{"compound": "tetragonal scandium aluminum nitride (Sc4AlN5)", "space_group": "I4/mmm", "system": "pressure: 2.5 GPa", "method": "DFT-PBE", "remark": "doubtful: the gap is so narrow that the bands may be crossed or inverted", "computed minimum vertical band gap [eV]": 0.100}
{"compound": "trigonal indium gallium aluminum arsenide (InGa4AlAs6)", "space_group": "P3m1", "system": "ε_[0001] = -0.5%, uniaxial", "method": "HSE06@PBE", "computed minimum vertical band gap [eV]": 1.032}
{"compound": "NaZnHCl2", "space_group": "Pmmm", "system": "at 15 GPa", "method": "HSE06@PBE", "computed minimum vertical band gap [eV]": 4.926}
{"compound": "monoclinic InGaO3", "space_group": "C2/m", "system": "at 5 GPa", "method": "DFT (LDA)", "computed minimum vertical band gap [eV]": 1.600, "lab value": "InGaO3 (β-Ga2O3 type, C2/m) at ambient pressure: band gap 3.3 eV (approximate)"}
{"compound": "orthorhombic HfO4Si", "space_group": "Cmmm", "system": "biaxially strained by -1.2% in the (100) plane", "method": "HSE06@PBE", "computed minimum vertical band gap [eV]": 3.654}
{"compound": "antifluorite K2O", "space_group": "Fm-3m", "system": "ε_[111] = +0.8%, uniaxial", "method": "PBE0@PBE", "computed minimum vertical band gap [eV]": 4.554}
{"compound": "monoclinic Mo3S5Se3W", "space_group": "Pm", "system": "ε_[010] = +3%, uniaxial", "method": "r2SCAN+rVV10", "computed minimum vertical band gap [eV]": 1.453}
{"compound": "orthorhombic sodium tantalum oxide (NaTa3O8)", "space_group": "Pmmn", "system": "ε_[010] = -2.4%, uniaxial", "method": "HSE06@PBE", "computed minimum vertical band gap [eV]": 5.048}